KFeAs2 (Cm) was studied in r²SCAN, where its volume equals 24 Å³ per atom.